We ran r²SCAN on monoclinic Cs2F6LaRb (space group P21/c) and found that its average volume of cesium atoms by Bader partitioning is 38.2 Å³, its average volume of rubidium atoms by Bader partitioning is 26.3 Å³, its average volume of lanthanum atoms by Bader partitioning is 19.0 Å³ and its average volume of fluorine atoms by Bader partitioning is 19.3 Å³.

We ran r²SCAN on AgSnGe2Se4 (space group Fmm2) and found that its average volume of silver atoms by Bader partitioning is 19.5 Å³, its average volume of tin atoms by Bader partitioning is 20.4 Å³, its average volume of germanium atoms by Bader partitioning is 18.8 Å³ and its average volume of selenium atoms by Bader partitioning is 26.9 Å³.

When triclinic C8H11Br3Ti (space group P-1) is calculated with r²SCAN+rVV10, the average volume of titanium atoms by Bader partitioning is 9.5 Å³, the average volume of carbon atoms by Bader partitioning is 9.8 Å³, the average volume of hydrogen atoms by Bader partitioning is 6.8 Å³ and the average volume of bromine atoms by Bader partitioning is 39.2 Å³.

We ran r²SCAN on orthorhombic Al2SiSnSr3 (space group Imm2) and found that its average volume of strontium atoms by Bader partitioning is 22.2 Å³, its average volume of aluminum atoms by Bader partitioning is 23.0 Å³, its average volume of tin atoms by Bader partitioning is 50.8 Å³ and its average volume of silicon atoms by Bader partitioning is 46.4 Å³.

We ran r²SCAN on monoclinic Ca3Ga2Ge4 (space group C2/m) and found that its average volume of calcium atoms by Bader partitioning is 14.7 Å³, its average volume of gallium atoms by Bader partitioning is 19.2 Å³ and its average volume of germanium atoms by Bader partitioning is 29.3 Å³.

We ran r²SCAN on cubic Be3ClLi4O12P3 (space group P-43n) and found that its average volume of lithium atoms by Bader partitioning is 3.3 Å³, its average volume of beryllium atoms by Bader partitioning is 1.3 Å³, its average volume of phosphorus atoms by Bader partitioning is 2.7 Å³, its average volume of oxygen atoms by Bader partitioning is 16.0 Å³ and its average volume of chlorine atoms by Bader partitioning is 39.7 Å³.

We ran r²SCAN on orthorhombic Co2Ge3Zr3 (space group Cmcm) and found that its average volume of zirconium atoms by Bader partitioning is 15.2 Å³, its average volume of cobalt atoms by Bader partitioning is 14.0 Å³ and its average volume of germanium atoms by Bader partitioning is 19.2 Å³.

When Bi2RhS4 (space group C2/m) is calculated with r²SCAN, the average volume of bismuth atoms by Bader partitioning is 23.4 Å³, the average volume of rhodium atoms by Bader partitioning is 15.2 Å³ and the average volume of sulfur atoms by Bader partitioning is 24.0 Å³.

When orthorhombic La4NS3 (space group Cmmm) is calculated with r²SCAN, the average volume of lanthanum atoms by Bader partitioning is 22.2 Å³, the average volume of nitrogen atoms by Bader partitioning is 18.5 Å³ and the average volume of sulfur atoms by Bader partitioning is 27.8 Å³.

We ran r²SCAN on Mg2ZnSi2 (space group P-1) and found that its average volume of magnesium atoms by Bader partitioning is 6.7 Å³, its average volume of zinc atoms by Bader partitioning is 17.0 Å³ and its average volume of silicon atoms by Bader partitioning is 29.3 Å³.

We ran r²SCAN on PbY2CdO6 (space group R3) and found that its average volume of lead atoms by Bader partitioning is 14.6 Å³, its average volume of yttrium atoms by Bader partitioning is 12.8 Å³, its average volume of cadmium atoms by Bader partitioning is 15.3 Å³ and its average volume of oxygen atoms by Bader partitioning is 14.7 Å³.

When monoclinic In4MnS8Zn (space group Cm) is calculated with r²SCAN+rVV10, the average volume of zinc atoms by Bader partitioning is 13.4 Å³, the average volume of manganese atoms by Bader partitioning is 11.7 Å³, the average volume of indium atoms by Bader partitioning is 17.7 Å³ and the average volume of sulfur atoms by Bader partitioning is 28.4 Å³.

When orthorhombic AuScSe3Sr (space group Cmcm) is calculated with r²SCAN, the average volume of strontium atoms by Bader partitioning is 19.2 Å³, the average volume of gold atoms by Bader partitioning is 22.8 Å³, the average volume of scandium atoms by Bader partitioning is 11.2 Å³ and the average volume of selenium atoms by Bader partitioning is 30.3 Å³.

We ran r²SCAN on tetragonal Co8Mo (space group I4/mmm) and found that its average volume of molybdenum atoms by Bader partitioning is 13.5 Å³ and its average volume of cobalt atoms by Bader partitioning is 11.1 Å³.

We ran r²SCAN on monoclinic B4CuLa2Ni4 (space group C2/m) and found that its average volume of lanthanum atoms by Bader partitioning is 20.0 Å³, its average volume of nickel atoms by Bader partitioning is 12.6 Å³, its average volume of copper atoms by Bader partitioning is 15.0 Å³ and its average volume of boron atoms by Bader partitioning is 9.0 Å³.

When orthorhombic AgAu2Y (space group Pmmn) is calculated with r²SCAN, the average volume of yttrium atoms by Bader partitioning is 14.2 Å³, the average volume of silver atoms by Bader partitioning is 18.7 Å³ and the average volume of gold atoms by Bader partitioning is 23.6 Å³.

We ran r²SCAN on trigonal N3ScY2 (space group P-3m1) and found that its average volume of yttrium atoms by Bader partitioning is 12.6 Å³, its average volume of scandium atoms by Bader partitioning is 9.3 Å³ and its average volume of nitrogen atoms by Bader partitioning is 15.6 Å³.

We ran r²SCAN+rVV10 on orthorhombic K2NaP2Tl (space group Ibam) and found that its average volume of potassium atoms by Bader partitioning is 23.8 Å³, its average volume of sodium atoms by Bader partitioning is 9.8 Å³, its average volume of thallium atoms by Bader partitioning is 24.9 Å³ and its average volume of phosphorus atoms by Bader partitioning is 41.5 Å³.

When In (space group Fddd) is calculated with r²SCAN, the average volume of indium atoms by Bader partitioning is 26.4 Å³.

We ran r²SCAN on orthorhombic Al4Y (space group Imma) and found that its average volume of yttrium atoms by Bader partitioning is 16.2 Å³ and its average volume of aluminum atoms by Bader partitioning is 19.5 Å³.

When orthorhombic Ag4AlMg (space group Amm2) is calculated with r²SCAN, the average volume of magnesium atoms by Bader partitioning is 6.0 Å³, the average volume of silver atoms by Bader partitioning is 20.7 Å³ and the average volume of aluminum atoms by Bader partitioning is 13.4 Å³.

When MgPtSe2 (space group Immm) is calculated with r²SCAN+rVV10, the average volume of magnesium atoms by Bader partitioning is 6.1 Å³, the average volume of platinum atoms by Bader partitioning is 25.2 Å³ and the average volume of selenium atoms by Bader partitioning is 29.5 Å³.

When orthorhombic AgNpRbTe3 (space group Cmcm) is calculated with r²SCAN+rVV10, the average volume of rubidium atoms by Bader partitioning is 28.5 Å³, the average volume of silver atoms by Bader partitioning is 22.6 Å³, the average volume of neptunium atoms by Bader partitioning is 22.1 Å³ and the average volume of tellurium atoms by Bader partitioning is 43.0 Å³.

We ran r²SCAN+rVV10 on rhombohedral Au3FrRb2Sb2 (space group R-3m) and found that its average volume of francium atoms by Bader partitioning is 43.7 Å³, its average volume of rubidium atoms by Bader partitioning is 27.4 Å³, its average volume of gold atoms by Bader partitioning is 30.1 Å³ and its average volume of antimony atoms by Bader partitioning is 39.6 Å³.

We ran r²SCAN on tetragonal Zn2Zr3 (space group P4/mmm) and found that its average volume of zirconium atoms by Bader partitioning is 19.0 Å³ and its average volume of zinc atoms by Bader partitioning is 20.1 Å³.

When hexagonal La2P3Pd6 (space group P-62m) is calculated with r²SCAN, the average volume of lanthanum atoms by Bader partitioning is 20.1 Å³, the average volume of palladium atoms by Bader partitioning is 18.2 Å³ and the average volume of phosphorus atoms by Bader partitioning is 16.9 Å³.

We ran r²SCAN on tetragonal Al4AuBa2In3 (space group P-4m2) and found that its average volume of barium atoms by Bader partitioning is 27.5 Å³, its average volume of gold atoms by Bader partitioning is 32.6 Å³, its average volume of indium atoms by Bader partitioning is 31.7 Å³ and its average volume of aluminum atoms by Bader partitioning is 18.2 Å³.

When orthorhombic Cu6HfZr (space group Pmm2) is calculated with r²SCAN, the average volume of hafnium atoms by Bader partitioning is 13.2 Å³, the average volume of zirconium atoms by Bader partitioning is 13.3 Å³ and the average volume of copper atoms by Bader partitioning is 14.3 Å³.

When BaSrMg2F8 (space group I-4) is calculated with r²SCAN, the average volume of barium atoms by Bader partitioning is 22.9 Å³, the average volume of strontium atoms by Bader partitioning is 16.4 Å³, the average volume of magnesium atoms by Bader partitioning is 5.1 Å³ and the average volume of fluorine atoms by Bader partitioning is 16.7 Å³.

We ran r²SCAN on MgZnSi2P4 (space group I-4) and found that its average volume of magnesium atoms by Bader partitioning is 6.5 Å³, its average volume of zinc atoms by Bader partitioning is 14.8 Å³, its average volume of silicon atoms by Bader partitioning is 8.8 Å³ and its average volume of phosphorus atoms by Bader partitioning is 30.1 Å³.

When triclinic C14H11BrClNO (space group P-1) is calculated with r²SCAN+rVV10, the average volume of carbon atoms by Bader partitioning is 9.8 Å³, the average volume of hydrogen atoms by Bader partitioning is 6.3 Å³, the average volume of oxygen atoms by Bader partitioning is 16.5 Å³, the average volume of nitrogen atoms by Bader partitioning is 14.1 Å³, the average volume of bromine atoms by Bader partitioning is 38.0 Å³ and the average volume of chlorine atoms by Bader partitioning is 30.4 Å³.

We ran r²SCAN+rVV10 on monoclinic F3GeIn (space group P21) and found that its average volume of indium atoms by Bader partitioning is 28.1 Å³, its average volume of germanium atoms by Bader partitioning is 17.2 Å³ and its average volume of fluorine atoms by Bader partitioning is 14.8 Å³.